DFT results

We ran r2SCAN on Nb3MoW2Ru3Ni3 (space group P-1) and found that its electronic density of states near the Fermi level (within about 0.4 eV) is 0.725 states/eV per atom, its highest Γ-point phonon frequency of the simulation cell is 259.1 1/cm and its NbMoRuNi–NbWRuNi mixing energy (Pmmm endmembers as reference) is -1.090 meV per atom.
We ran MS-PBEl on TaFeNiGa (space group No. 119) and found that its magnetization M is 0.49 μB/atom.
When YHBrI (space group No. 186) is calculated with rVV10, the lowest ω_opt(Γ) (< 0 if imaginary) is 18.39 1/cm.
When HfZr2Ag (space group No. 123) is calculated with r2SCAN+D3(BJ), the formation enthalpy is -0.08 eV atom⁻¹.